When a neutral vacant Ac site (Va_Ac) in trigonal AcAuAsH [P3m1, #156] (vs. pure elements, 32 atoms/cell) is calculated with DFT-PBEsol, the defect formation energy is 5.06 eV.
We ran DFT (LDA) on Ca2Au4AgGa3 [P-4m2] and found that its density of states within about 0.4 eV of the Fermi level is 0.400 states/eV per atom.
We ran DFT-r2SCAN on a neutral vacant K site (Va_K) (site 2 of 3) in monoclinic intermetallic K3NaZn2Sn2 [Pm, #6] (cell size N_atoms = 32) (remark: doubtful: the moment doesn't fit the electron count, so bands are partly filled on this k-mesh) and found that its net spin moment of the cell is 0.750 μB and its largest spin moment on one atom is 0.099 μB.
We ran DFT-HSE06 on Ir substituting for Pd in PdTe2 [P-3m1] (11.1% Ir) and found that its density of states within about 0.4 eV of the Fermi level is 0.365 states/eV per atom.
When CaMgPd2Si2 [P-3m1] is calculated with HLE17, the density of states within about 0.4 eV of the Fermi level is 0.420 states/eV per atom.
When a (100)-oriented surface of tetragonal AlB2P2As [I-4m2, #119] (slab thickness = 8.6 Å) is calculated with SCAN (remark: doubtful: it includes the strain energy of another functional's geometry), the surface energy is 1.25 J/m2.
When the (100) surface of NpFe2Si2 [I4/mmm] (3.9 Å film) is calculated with DFT (LDA), the density of states within about 0.2 eV of the Fermi level is 1.393 states/eV per atom and the spin polarisation near the Fermi level is 69.03 %.
When GaAl4As4Sb [I-4m2] is calculated with DFT-HSE06, the calculated smallest direct gap is 1.636 eV.
When a (010)-oriented surface of orthorhombic niobium ruthenium phosphide NbRuP [Pnma, #62] (slab thickness = 3.7 Å) is calculated with DFT-HSE06 (remark: doubtful: it includes the strain energy of another functional's geometry), the surface energy is 2.65 J/m2.
We ran DFT-HSE06 on the (110) surface of In2SnS [I-42d] (4.4 Å film) and found that its calculated band gap is 1.59 eV.
When a neutral Si vacancy (site 4 of 4) in GeSi7 [P2/c] (32-atom cell, Si-rich) is calculated with DFT-PBEsol, the defect formation energy is 3.49 eV.
When a (101)-oriented surface of tetragonal intermetallic Y2ScCu3 [P4/mmm, #123] (slab thickness = 6.4 Å) is calculated with SevenNet-l3i5 (machine-learned potential), the surface energy is 0.96 J/m2.